* F on N's site near the interface of Al2O3 on GaN(0001), 0.4 Å into the GaN from interface 1, the Ga face, (0001), of GaN against Al2O3: HISS (remark: one site in one model; shallow levels aren't counted; includes a wider rearrangement of the stack) stable charge with the Fermi level at the VBM of GaN 2 e, stable charge with the Fermi level at the CBM of GaN -2 e
* W₅Si₃ in I4/mcm, W₅Si₃ prototype, [100] tensile loading, all other stresses zero: DFT-r2SCAN strain energy (at 15% tensile strain) 218.5 meV/atom, strain energy (at 17.5% tensile strain) 268.9 meV/atom, strain energy (at 20% tensile strain) 318.8 meV/atom, strain energy (at 22.5% tensile strain) 367.7 meV/atom, strain energy (at 25% tensile strain) 415.1 meV/atom
* Zn₃MgSe₄ in P-43m, substitutional C impurity at the Zn site, chemically ordered alloy: DFT-HSE06 (remark: the host's gap may be too narrow) transition level above valence band (+2/+1) 0.99 eV, transition level below conduction band (+2/+1) 1.64 eV
* quartz (SiO₂) in P3₂21, complex formed by K at an interstitial site and a substitutional C impurity at the O site, lowest-energy configuration for each charge state: DFT-HSE06 (remark: the supercell may bias an open shell's anisotropy; depends on the cell's size; it may have changed its form; not checked against measurements) change in formation energy at +2% biaxial strain in the (001) plane (charge +1, Fermi level at the valence band top) -267 meV
* SiHCl₃* → SiCl₃* + H* on Cl-precovered, Si-terminated tetragonal MoSi₂(112) (8.1 Cl/nm²), 1.24 nm² of surface per periodic cell: harmonic transition-state theory on rev-vdW-DF2 (remark: this method missed its lab check on clean surfaces' barriers; the surface itself rearranges; the layer has a lower arrangement that the search missed; the layer rearranges into a higher form than its reference, and a lower one may exist; may include a further rebuilding of the surface; may be too fast, as any rise to the separated fragments isn't counted) log10 of the forward rate constant in s⁻¹ (200 °C) -11.8, log10 of the forward rate constant in s⁻¹ (300 °C) -7.6, log10 of the forward rate constant in s⁻¹ (400 °C) -4.7
* a-HfSiO₄, reaction Hf-O + H2S → Hf-SH + H-O of one molecule with one Hf-O bond, one representative 2.07 Å bond, the attacked hafnium having 6 O neighbours and the leaving O having 1 Si and 2 Hf neighbours at 100° and 141° from the bond, at the transition state: r2SCAN+rVV10 (remark: a learned potential made the glass; the attacked bond doesn't fully break) Bader charge of the attacked Hf 2.63 e, Bader charge of the leaving O -1.39 e, Bader charge of the molecule's S -0.36 e, Bader charge of the transferred H 0.45 e
* gaseous ZnH(NEtMe), name: (ethylmethylamido)hydridozinc: binary-encounter-Bethe (BEB) theory on G0W0 levels//ωB97X-D3(BJ) (remark: not checked against measurements) electron-impact ionization rate coefficient (Maxwellian electrons, kT = 2 eV) 5.4e-16 m³/s, electron-impact ionization rate coefficient (Maxwellian electrons, kT = 3 eV) 3.5e-15 m³/s, electron-impact ionization rate coefficient (Maxwellian electrons, kT = 5 eV) 2e-14 m³/s, electron-impact ionization rate coefficient (Maxwellian electrons, kT = 10 eV) 1e-13 m³/s
* reaction Ir(Me-amd)(CO)* → Ir(Me-amd)* + CO* on Si-terminated IrSi(011) (axes b < a < c) precovered with 15.3 Si per nm², 1.57 nm² cell, Me-amd: N,N'-dimethylacetamidinate: rev-vdW-DF2 (remark: this method missed its lab check on clean surfaces' barriers; the surface itself rearranges; the layer rearranges into a higher form than its reference, and a lower one may exist; the layer is metastable) reverse activation barrier from the separately adsorbed products 0.97 eV
* scandium and molybdenum co-doped tetragonal-phase Hf₀.₅Zr₀.₅O₂ (P42/nmc), at 12.5% and 6.25% of cation sites, respectively, zero stress, one Hf₁₃Zr₁₃Sc₄Mo₂O₆₄ special quasirandom structure (SQS): DFT-HSE06 (remark: the same calculation in r2SCAN+rVV10 missed its lab check; the tetragonal cell is distorted, and is tetragonal only on average) mean static permittivity (at fixed strain) 39.1, lowest principal static permittivity (at fixed strain) 22.3, middle principal static permittivity (at fixed strain) 39.4, highest principal static permittivity (at fixed strain) 55.6
* interstitial nitrogen impurity just beneath the (100) face of molybdenum, N coverage of 1.3 atoms/nm², most favorable site 2.15 to 4.3 Å beneath the surface: rev-vdW-DF2 largest displacement of a host atom 0.48 Å, strain energy of the host lattice 1.46 eV
* monoclinic Ga₂O₃, complex formed by a substitutional Mg impurity at the Ga site and a substitutional Fe impurity at the Ga site, charge +1, spin 3/2, on the Ga site with 6 O at a mean 2.00 Å and the Ga site with 6 O at a mean 2.00 Å, about C1 symmetry, nucleus: O with 1 Fe at 1.91 Å and 3 Ga at 1.92 to 2.20 Å, 1.91 Å from the atom with the most spin: PBEsol on HSE06 geometries (remark: the ground state is unsure) isotropic ¹⁷O hyperfine coupling a -1.63 MHz, axial ¹⁷O hyperfine coupling b (A∥ = a + 2b) 2.60 MHz, quadrupole coupling eQVzz/h of ¹⁷O -4.39 MHz, net spin on the atom (in its Voronoi cell) -0.011 electrons
* amorphous HfO₂ bearing 6.7 fluorine atoms per square nanometer, surface O atom (bonded to 2 Hf, and to Si of the adsorbate; 2.8 Å below the adsorbate-free surface's top heavy atom) beside intact adsorbed SiF4, adsorbed at a surface density of 0.84 × 10¹⁴ per cm²: r2SCAN ΔSCF on r2SCAN+rVV10 geometries (remark: its lab check passed, but had no case like this; one small patch, and a learned potential made the glass; the surface is metastable, as it has a lower form; a bond of the surface opens) core-level O 1s binding energy (from the vacuum level of the adsorbate-free surface, calibrated to one measured line) 536.59 eV, core-level O 1s binding-energy shift (relative to the substrate's own line) 0.96 eV, initial-state part of the O 1s shift (relative to the substrate's own line) 0.24 eV, final-state (screening) part of the O 1s shift (relative to the substrate's own line) 0.72 eV
* Ni_i in amorphous TiSi₂O₆, q = +2, cell-to-cell mean: PBEsol on r2SCAN geometries (remark: not checked against measurements; a learned potential made the glass) barrier to migrate 10 Å from its lowest site 1.49 eV
* thermal ALD of HfSi onto the Si-terminated HfSi(210) substrate (b < c < a axis convention) with a HfI₄ → Si₂Cl₆ → H₂ cycle, doses: 10 Pa for 2 s then 100 Pa for 10 s then 100 Pa for 10 s, with 5 s purges: a mean-field microkinetic model on rev-vdW-DF2 (worse than guessing on published processes) (remark: this model missed its lab check; some by-products' volatility is assumed; whether it grows is reversed if a metal atom can join or leave the film with one halogen; no growth of HfSi; that may be false, as this functional puts deposition too far uphill) net Hf growth per cycle (400 °C) 0.029 atoms/nm², net Si growth per cycle (400 °C) 0.022 atoms/nm²
* silicon and cerium co-doped tetragonal-phase ZrO₂ (P42/nmc), at 6.25% and 6.25% of cation sites, respectively, zero stress, one Zr₂₈Si₂Ce₂O₆₄ special quasirandom structure (SQS): HSE06 on r2SCAN+rVV10 geometries (remark: not checked against measurements) highest filled level relative to the polar Pca21 phase's (aligned at the anions) -0.11 eV, lowest empty level relative to the polar Pca21 phase's (aligned at the anions) -0.09 eV
* Si(001)-2×1 surface without adsorbates, band of the wag of GeH2 bonded to two Ge (one mode per cell) at the reacting site after the step Ge2H6(g) → Ge2H5* + H* (at the two atoms of one dimer (bare Ge and bare Ge)), cell covering 2.4 square nanometres: rev-vdW-DF2 (remark: the product may have lower forms) harmonic wavenumber 546 cm-1
* bilayer of ZrSSe (S-Zr-Se from the bottom) on GaSe midway between AbbA BaC and AbbA CbA stacking, registry given bottom first, anions in caps, strained to a shared lattice constant a: DFT (LDA) (remark: not checked against measurements) energy relative to AbbA BaC stacking 2.69 meV per unit cell, interlayer spacing between the facing atomic planes 3.063 Å, electrostatic potential step (vacuum above minus below) -178.5 mV
* NaCl-type CaO with 4 Zn substituted for Ca per 16 formula units, single SQS, zero stress, space group Cm, pseudocubic a ≤ b ≤ c: DFT (LDA) (remark: not checked against measurements; functionals give different space groups; includes local shifts around the defects) mean polar displacement of Ca along a 0.004 Å, mean polar displacement of Ca along b 0.004 Å, mean polar displacement of Ca along c 0.027 Å
* layered hexagonal AlN co-doped with 16.7 cat% Li and 16.7 cat% P, held flat, zero stress, one Al₃₂Li₈P₈N₄₈ special quasirandom structure (SQS): r2SCAN+rVV10 (remark: not checked against measurements) lattice constant a 3.276 Å, lattice constant c 4.102 Å
* surface reaction SiH₂Cl₂(a) → SiH₂Cl(a) + Cl(a) on the Si termination of Mo₃Si(110) in the presence of 8.9 preadsorbed Si atoms per nm², 1.35 nm² of surface per periodic cell: r2SCAN+rVV10//rev-vdW-DF2 (remark: not checked against measurements) reaction energy (each species adsorbed separately) -1.01 eV
* sphalerite (ZnS), substitutional Au impurity at the Zn site, lowest-energy configuration for each charge state: DFT-HSE06 (remark: not checked against measurements) relaxation volume (charge -1, Fermi level at the valence band top) 5.5 Å³, relaxation volume (charge -1, Fermi level at the conduction band bottom) -4.6 Å³, slope of the formation energy with tensile biaxial strain in the (001) plane (charge -1, Fermi level at the valence band top) -21 meV/%, slope of the formation energy with tensile strain under uniaxial stress along [110] (charge -1, Fermi level at the valence band top) -11 meV/%
* amorphous InGaZnO₄ cooled from the melt at 3 K/ps, O atom (bonded to 2 Ga and 2 Zn; 2.78 Å from the defect) at interstitial H (charge -1; as a hydroxyl; nearest metals Ga at 2.4 Å, Ga at 2.4 Å, Zn at 2.6 Å, Ga at 3.2 Å and Ga at 3.3 Å): DFT-r2SCAN (remark: not checked against measurements; a learned potential made the glass; it may ionize in a larger cell; metals trap two of the electrons, and in HSE06 such forms are almost never as stable as charge +1; without the cell's charged background, about 0.2 eV higher per unit of positive charge; with the core hole its sign may differ) initial-state O 1s binding-energy shift (relative to its element's mean in the defect-free film) 0.08 eV, initial-state O 1s binding-energy shift (relative to the same atom without the defect) 0.05 eV
* 2×1-reconstructed 3C-SiC(001) surface, otherwise fully H-terminated, reaction SiH2(g) + CH3* → CH2(SiH3)* (insertion in a surface bond) at a surface Si atom, with an H-terminated Si neighbour, 1.52 nm² supercell: r2SCAN+rVV10 (remark: not checked against measurements) activation barrier (from the adsorbed state) 0.57 eV, reverse barrier 2.94 eV
* α-Al₂O₃ in R-3c, complex formed by H at an interstitial site and a substitutional F impurity at the O site, spin magnetic moments of 1 and 0 μB in charge states +3 and +2, respectively, metastable in charge state +3: DFT-HSE06 (remark: the pair isn't bound at some charges; such values missed their lab check) effective phonon energy (charge +3, along the +3/+2 configuration coordinate) 56 meV, relaxation energy (charge +2, from the geometry of charge +3) 1.57 eV, Huang Rhys factor (charge +2, from the geometry of charge +3) 23, effective phonon energy (charge +2, along the +3/+2 configuration coordinate) 62 meV, emission width at 0 K (electron capture at charge +3) 0.81 eV
* a 4-atom Nb cluster on bare β-Mo2N(001), lowest form found, unreacted with the surface: RPBE (remark: the same calculation in r2SCAN+rVV10 missed its lab check) binding energy per atom against isolated adatoms (positive if bound) 0.84 eV, energy per atom relative to the bulk metal 0.95 eV, binding energy per atom against free atoms (positive if bound) 5.44 eV
* neutral Ge–O bond hydrolysis in GeH(SiH₃)₂–OH (SiGe cluster model) in water, in neat water with 3 additional explicit waters, associative route: ωB97M-V/SMD//B3LYP-D4 (remark: this method missed its lab check) electronic energy of the reactant complex relative to the separated reactants -31.5 kJ/mol, electronic energy of the first transition state relative to the separated reactants (Ge-O forms and 2 H transfers) 61.2 kJ/mol, electronic energy of the intermediate relative to the separated reactants (adduct) 60.8 kJ/mol, electronic energy of the second transition state relative to the separated reactants (Ge-O breaks and 2 H transfers) 61.4 kJ/mol, electronic energy of the product complex relative to the separated reactants -30.2 kJ/mol
* aqueous cleavage of the Si-H bond of Si(OH)-H on an edge of a ten-atom cage cut from silicon and capped with H, as on a (100) face (a cluster model of silicon) by HF2⁻ with NH4⁺, reactants plus 3 explicit H2O, preformed etchant complex conc. 1 M, direct non-adduct route: ωB97M-V/SMD//B3LYP-D4 (remark: this method missed its lab check) electronic energy of the reactant complex relative to the separated reactants -39.9 kJ/mol, electronic energy of the transition state relative to the separated reactants (Si-F forms, Si-H breaks and 2 H transfers) 48.7 kJ/mol, electronic energy of the product complex relative to the separated reactants -105.7 kJ/mol
* clean tetragonal W₂N(001) with the β-Mo₂N structure, ordered monolayer of the phosphonic acid C8H19O3P (R-PO(OH)2 → RPO3H* + ½ H2, R = octyl), 3.64 molecules/nm², 2 per cell: rev-vdW-DF2 (remark: not checked against measurements; the uncoated surface has a lower, rebuilt form) reaction energy per molecule (from the uncoated surface and the gas, negative if favourable) -4.05 eV, reaction energy per area (from the uncoated surface and the gas, negative if favourable) -14.8 eV/nm²
* Pca2₁ HfO₂ with Mg on 6.25% and W on 6.25% of the cation sites, fully relaxed at zero stress, one Hf₂₈Mg₂W₂O₆₄ special quasirandom structure, uniform switching path that exchanges the polar and spacer layers: DFT (LDA) (remark: not checked against measurements) switching barrier 107.0 meV per formula unit, energy of the reversed state relative to the start, with the dopants left in place 3.8 meV per formula unit, spontaneous polarization (half the charge switched along c) 56.5 μC/cm²
* clean GaN(10-10) surface, surface N atom (bonded to 3 Ga, and to Sn of the adsorbate; 0.1 Å above the adsorbate-free surface's top heavy atom) beside intact adsorbed Sn(NMe2)4, adsorbed at a surface density of 1.01 × 10¹⁴ per cm²: r2SCAN ΔSCF on r2SCAN+rVV10 geometries (remark: its lab check passed, but had no case like this) core-level N 1s binding energy (from the vacuum level of the adsorbate-free surface, calibrated to one measured line) 401.95 eV, core-level N 1s binding-energy shift (relative to the substrate's own line) 0.16 eV, initial-state part of the N 1s shift (relative to the substrate's own line) 0.22 eV, final-state (screening) part of the N 1s shift (relative to the substrate's own line) -0.06 eV
* Ge in Fd-3m, ordered alloy with phosphorus at a site fraction x = 1/16 on the germanium sublattice, modeled as electrically neutral Ge₁₅P in a R3m cell: DFT-PBEsol mean lattice constant a (of the host's cell) 5.673 Å
* TiN in Fm-3m, dissolved Hf, rich limits set by the pure elements or spontaneous vacancies, ignoring other compounds: RPBE on r2SCAN geometries (remark: the same calculation in r2SCAN missed its lab check) equilibrium activation energy of diffusion by Ti vacancies, from its most stable site (Ti-rich) 6.00 eV, equilibrium activation energy of diffusion by Ti vacancies, from its most stable site (N-rich) 4.24 eV